Computed values

surface reaction CCCH2CH2CHO_ads → CCCH2CH2CO_ads + H_ads on single-crystal Ir(100) by harmonic transition-state theory on r²SCAN+rVV10//rev-vdW-DF2 (remark: the same calculation in rev-vdW-DF2 missed its lab check on barriers) -> log10(k1/s⁻¹), forward step, T = 200 °C 13.0, log10(k1/s⁻¹), forward step, T = 300 °C 13.1, log10(k1/s⁻¹), forward step, T = 400 °C 13.1, log10 kb (s⁻¹ per site, unit coverages) at 300 °C 5.1
GaSb:C (F-43m, [C] = 1.1×10²¹ cm⁻³, 6.25% of the Sb sublattice), neutral dopant superlattice, r2SCAN+rVV10 cell parameters of the undoped host by r²SCAN -> mean Δa/a0 (free cell) -1.599 %, dopant-induced linear strain normalized to dopant density -14.55 Å3